Within HSE06, BaLaAlO4 (Imma) is found to have a computed bandgap energy of 3.51 eV.

Within r2SCAN+rVV10, Fe4CoNi15 (P4/mmm) (pressure: 6 GPa) is found to have a computed bandgap energy of 0.00 eV.